DFT results

At the GGA-PBEsol level, HfGeS [P4/nmm] (remark: doubtful) shows a DOS near E_F (about ±0.4 eV) of 0.123 states/eV per atom. At the TPSS level, antifluorite Mg2Pb shows a DOS near E_F (about ±0.4 eV) of 0.129 states/eV per atom. According to GGA-PBE, purple plague (AuAl2) [Fm-3m] has a DOS near E_F (about ±0.4 eV) of 0.310 states/eV per atom. According to GGA-PBE, B1 TiC has a DOS near E_F (about ±0.4 eV) of 0.165 states/eV per atom, a direction-averaged Drude plasma frequency of 3.584 eV and an orientationally averaged ρλ figure of merit of 23.38 10⁻¹⁶ Ω m². At the GGA-PBEsol level, rutile WO2 [P42/mnm] shows a DOS near E_F (about ±0.4 eV) of 0.263 states/eV per atom, a polycrystalline shear modulus in the Voigt-Reuss-Hill approximation of 156.9 GPa, a Hill Young's modulus E_H of 403.6 GPa, an elastic stiffness constant C11 of 456.4 GPa, an elastic stiffness constant C12 of 348.2 GPa and an elastic stiffness constant C13 of 170.3 GPa. According to GGA-PBE, TiNbC2 [P4/nmm] (2 + 2 superlattice) has a DOS near E_F (about ±0.4 eV) of 0.304 states/eV per atom. At the GGA-PBE level, Sn4SbAs3 [Pm-3m] (remark: doubtful) shows a DOS near E_F (about ±0.4 eV) of 0.410 states/eV per atom. At the RPBE level, CsCl-type IrAl (remark: doubtful) shows a DOS near E_F (about ±0.4 eV) of 0.287 states/eV per atom.